DFT results

formula & method & remark & result \\
\hline
a-(ZnO)₀.₄₆₉(SnO₂)₀.₄₁₃(In₂O₃)₀.₁₁₇ & r2SCAN+rVV10 & a learned potential made the glass & mass density (ρ) 6.360 g/cm^3; elastic modulus 112.243 GPa; avg. CN of cations 5.198; bond length (mean) 2.066 Å; energy of formation -1.695 eV/atom \\
a-(ZrO₂)₀.₃₅(HfO₂)₀.₃₁₆(Ta₂O₅)₀.₁₃(TiO₂)₀.₂₀₃ & r2SCAN+rVV10 & a learned potential made the glass & mass density (ρ) 6.89 g/cm^3 \\
a-Ge₂₉Sb₉S₆₂ (at.%) & a learned potential & - & mass density (ρ) 3.082 g/cm^3; atomic density 35.763 atoms/nm³; ⟨r⟩ 2.667 \\
a-(TiO₂)₀.₈₇(Nb₂O₅)₀.₀₉(Ta₂O₅)₀.₀₄ & r2SCAN+rVV10 & a learned potential made the glass & mass density (ρ) 4.400 g/cm^3; elastic modulus 113.364 GPa; avg. CN of cations 5.648; bond length (mean) 1.951 Å; energy of formation -3.183 eV/atom \\